Simulation summary

amorphous InGaZnO4 (cooled at 270 K/ps), O atom (neighbours Ga at 1.83 Å (which has 4 O), Ga at 1.84 Å (4 O), In at 2.17 Å (5 O)), defect-free, quenched sample 6, 1 eV broadening, energy scale calibrated to ZnO's measured peak by r2SCAN with half a core hole (remark: not checked against measurements; a learned potential made the glass) -> peak cross-section of the O K-edge absorption (1st of 2 peaks) 1.04 Mb, peak cross-section of the O K-edge absorption (2nd of 2 peaks) 1.25 Mb